DFT results

C<sub>2</sub>H<sub>4</sub>* → 2 CH<sub>2</sub>* on Mo(321) by RPBE//rev-vdW-DF2 (remark: not checked against measurements) => ΔE of reaction with adsorbates at infinite separation -0.12 eV
bare Ru(0001), reaction Ru(tmm)(CO)3 → Ru(tmm)(CO)2* + CO* (Ru(tmm)(CO)3 = tricarbonyl(trimethylenemethane)ruthenium) at a full inhibitor layer of acetylacetone (enol) (bound by Hacac → C5H7O2* + ½ H2; 2.5 per nm²), 1.57 nm² cell by r2SCAN+rVV10 (remark: not checked against measurements; the inhibitors move aside, over an unknown barrier) => reaction energy before product desorption, relative to the separated reactants -2.52 eV